DFT results

## cubic Li2AgSn [F-43m, #216], r2SCAN structure
DFT (r2SCAN) results
Fermi velocity averaged over the Fermi surface: 10.8 ×10⁵ m/s

## clean GaSb(110), reaction P (adatom) + Sb (top layer) → P (top layer) + Sb (adatom) (an adatom's exchange into the top layer), 1.58 nm² cell
transition-state theory on r2SCAN+rVV10 results
remark: not checked against measurements; a lower path may exist
common logarithm of the reaction rate constant over the barrier (s⁻¹) at T = 400 °C: 8.5
common logarithm of the reaction rate constant over the barrier (s⁻¹) at T = 550 °C: 9.2
common logarithm of the reaction rate constant over the barrier (s⁻¹) at T = 700 °C: 9.7

## reaction Ti(N(CH3)2)* + H* → Ti* + HN(CH3)2* on N/Ti-terminated TiN(100)
RPBE//rev-vdW-DF2 results
remark: the saddle is only one stage's, and another may be higher; DFT didn't follow the whole path
energy barrier measured from the isolated adsorbed reactants: 0.91 eV

## gaseous MnCpF, name: (cyclopentadienyl)fluoromanganese
B2GP-PLYP-D3(BJ)//ωB97X-D3(BJ) results
remark: not checked against measurements; spin-contaminated; an electronic state is unsure
vertical electron affinity: -0.02 eV

## 3C-SiC [F-43m], Ti on C's site
DD-RSH-CAM results
remark: a charge may not be stable; this method missed its lab check
upper limit of the stable charge-state range: 3 e

## low-density amorphous structure of InGaZnO4 at 5.24 grams per cubic centimetre, In atom (bonded to 5 O; to 6 O without the defect; 3.52 Å from the defect) at an O vacancy (charge 0; the missing O was bonded to 1 Ga and 2 Zn; nearest metals Ga at 1.4 Å, Zn at 1.6 Å, Zn at 2.4 Å, Zn at 3.2 Å and In at 3.5 Å)
HSE06 on r2SCAN geometries results
remark: such values missed their lab check, which had only other elements; a learned potential made the glass
QCC C_Q for In-115: -217 MHz

## initially clean beta-Si3N4(10-10) after adsorption of 2.3 × 10¹⁴ HCl molecules/cm², 1.32 nm² cell
HSE06//r2SCAN+rVV10 results
remark: a rebuilt layer, which a real surface needn't reach
change in vacuum level on surface modification, aligned to the potential in the slab interior: -0.42 eV

## Si22C22O33H66 supercell representing low-k OSG (SiCOH) with one terminal methyl per Si, reaction Si-CH3 + HF → Si-F + CH4 of one molecule with one Si-CH3 bond, at one 1.84 Å bond picked as typical, with the attacked Si bonded to 3 O and 1 C, and the leaving C to 3 H and 1 Si at angles of 109°, 111° and 113° to the bond
r2SCAN on r2SCAN+rVV10 geometries results
remark: the same calculation in r2SCAN+rVV10 missed its lab check on reaction energies; the glass is a bond-switching model
overall reaction energy from the separated molecule and glass to the reacted glass and gaseous by-product (negative if exothermic): -1.72 eV